Computed values

Task: estimate the HSE06 ΔSCF on r2SCAN+rVV10 geometries result for a surface In atom (bonded to 5 O, and to N of the adsorbate; 1.0 Å below the adsorbate-free surface's top heavy atom; one of 2 alike) beside intact adsorbed SiMe2(NMe2)2 on clean bixbyite In$_2$O$_3$(111) surface (coverage 0.56 × 10¹⁴ cm⁻²) (remark: its lab check passed, but had no case like this; its calibration, in a metal, may not carry over).
Answer: In 3d5/2 core ionization energy (relative to the vacuum level of the surface with no adsorbate, calibrated using one experimental peak) 449.50 eV